Simulation summary

We ran HSE on V_F in α-calcium fluoride (μ_tot(q = 0) = 1 μB, μ_tot(q = -1) = 0 μB) (remark: such values missed their lab check) and found that its relaxation energy in charge state 0, from the equilibrium geometry of charge state -1 is 1.29 eV, its mean number of phonons emitted (Huang–Rhys factor) on relaxing in charge state 0 from the charge -1 geometry is 30, its effective phonon frequency ħΩ for charge state 0 in the 0/-1 configuration coordinate diagram is 36 meV, its relaxation energy in charge state -1, from the equilibrium geometry of charge state 0 is 1.19 eV, its mean number of phonons emitted (Huang–Rhys factor) on relaxing in charge state -1 from the charge 0 geometry is 27 and its effective phonon frequency ħΩ for charge state -1 in the 0/-1 configuration coordinate diagram is 36 meV. When the Mg_Si–B_C center in 4H-silicon carbide (P6_3mc) (on the quasi-cubic site of C and the quasi-cubic site of Si, net spin 1 μB at charge +2 and 2 μB at charge +1) is calculated with DD-r2SCAN (remark: it has rearranged away from the named sites; one charge is never the lowest (negative U); the same atoms are lower as another defect; such values missed their lab check), the relaxation energy in charge state +2, from the equilibrium geometry of charge state +1 is 0.45 eV, the mean number of phonons emitted (Huang–Rhys factor) on relaxing in charge state +2 from the charge +1 geometry is 9.7, the effective phonon frequency ħΩ for charge state +2 in the +2/+1 configuration coordinate diagram is 40 meV, the relaxation energy in charge state +1, from the equilibrium geometry of charge state +2 is 0.48 eV, the mean number of phonons emitted (Huang–Rhys factor) on relaxing in charge state +1 from the charge +2 geometry is 10 and the effective phonon frequency ħΩ for charge state +1 in the +2/+1 configuration coordinate diagram is 41 meV.